Computed values

Q: What does r2SCAN+rVV10 give for CrS₂ (R3m, no. 160) (for T = 600 K)?
A: The 100 × F_cubic/F_harmonic at classical thermal displacements is 21, the 4ph percentage of the scattering rate of heat-carrying modes is 7 and the percentage of lattice thermal conductivity from wave-like tunnelling is 0.00.

Task: estimate the r2SCAN with spin–orbit coupling result for Cu₂GaAlS₄ (I4̄, no. 82).
Answer: Seebeck tensor component Saa at 900 K without doping -735 uV/K and undoped c-axis Seebeck coefficient at 900 K -667 uV/K

Task: estimate the DFT (r2SCAN) result for LaZnGa₆ (P4/mmm, no. 123).
Answer: Tc with μ* = 0.10 1.2 K and Tc with μ* = 0.16 0.36 K

Q: What does DFT (r2SCAN) give for ZnBe2S3 (Fdd2)?
A: The electron polaron coupling constant α is 0.647, the Eb (electron polaron) is 39 meV, the polaron effective mass m*p (electron) is 0.44 m0, the Fröhlich coupling constant α for holes is 0.973, the hole-polaron binding energy Eb is 60 meV and the hole effective mass including the polaron correction is 0.92 m0.

Task: estimate the r2SCAN+U result for Ca₂Mn₂O₅ (Pbam, no. 55).
Answer: formation energy per atom -2.62 eV per atom

Task: estimate the r2SCAN with spin–orbit coupling result for InTeSe3 (P21/m) (remark: The undoped crystal's own electrons and holes change the coefficient by 10 μV/K or more up to 10²¹ per cm³ at 300 K, up to 10²¹ at 600 K and up to 10²¹ at 900 K, and the second set's often at heavier doping and lower temperature too. Those values hang on the overlap, and on giving electrons and holes the same relaxation time. r2SCAN can close a real gap. HSE06 gives these bands no gap).
Answer: thermoelectric power of the undoped crystal at 300 K 4 uV/K, thermoelectric power of the undoped crystal at 600 K 12 uV/K and thermoelectric power of the undoped crystal at 900 K 18 uV/K

Q: What does DFT (r2SCAN) give for ZnGeF₆ (P3̄1c, no. 163)?
A: The phonon contribution to the Helmholtz free energy (T = 50 K) is 59 meV per atom, the phonon contribution to the Helmholtz free energy (T = 100 K) is 57 meV per atom, the phonon contribution to the Helmholtz free energy (T = 200 K) is 47 meV per atom, the phonon contribution to the Helmholtz free energy (T = 298 K) is 29 meV per atom, the phonon contribution to the Helmholtz free energy (T = 600 K) is -64 meV per atom and the phonon contribution to the Helmholtz free energy (T = 1000 K) is -245 meV per atom.

Task: estimate the r2SCAN with spin–orbit coupling result for electron carriers in GeNb₃S₆ (P6₃/mcm, no. 193) (remark: The undoped crystal's own electrons and holes change the coefficient by 10 μV/K or more up to 10²¹ per cm³ at 300 K, up to 10²¹ at 600 K and up to 10²¹ at 900 K, and the second set's often at heavier doping and lower temperature too. Those values, of which some even have their sign reversed, hang on the overlap, and on giving electrons and holes the same relaxation time. r2SCAN can close a real gap. HSE06 gives these bands no gap).
Answer: Seebeck coefficient (1e+18 cm⁻³ doping, 600 K) 26 uV/K, Seebeck coefficient (1e+19 cm⁻³ doping, 600 K) 26 uV/K, Seebeck coefficient (1e+20 cm⁻³ doping, 600 K) 27 uV/K and Seebeck coefficient (1e+21 cm⁻³ doping, 600 K) 32 uV/K

Task: estimate the DFT (r2SCAN) result for Zr₅Sn₃Se (P6₃/mcm, no. 193).
Answer: phonon contribution to the Helmholtz free energy (T = 50 K) 28 meV per atom, phonon contribution to the Helmholtz free energy (T = 100 K) 24 meV per atom, phonon contribution to the Helmholtz free energy (T = 200 K) 4 meV per atom, phonon contribution to the Helmholtz free energy (T = 298 K) -27 meV per atom, phonon contribution to the Helmholtz free energy (T = 600 K) -166 meV per atom and phonon contribution to the Helmholtz free energy (T = 1000 K) -411 meV per atom

Task: estimate the DFT (r2SCAN) result for Sr₂CrN₃ (P1̄, no. 2).
Answer: electron polaron coupling constant α 2.26, Eb (electron polaron) 105 meV, polaron effective mass m*p (electron) 2.3 m0 and mean polar LO phonon energy 45 meV

Q: What does HSE06 with spin–orbit coupling give for electron carriers in Ag₃GeF₇ (Cm, no. 8)?
A: The Seebeck coefficient (1e+18 cm⁻³ doping, 900 K) is -566 uV/K, the Seebeck coefficient (1e+19 cm⁻³ doping, 900 K) is -368 uV/K and the Seebeck coefficient (1e+20 cm⁻³ doping, 900 K) is -182 uV/K.

Q: What does DFT (r2SCAN) give for CaYAl₃O₇ (P2₁, no. 4) (remark: signs depend on the cell's orientation)?
A: The piezoelectric matrix element e34 (stress-charge form) is 0.00 C/m2 and the piezoelectric matrix element e36 (stress-charge form) is 0.95 C/m2.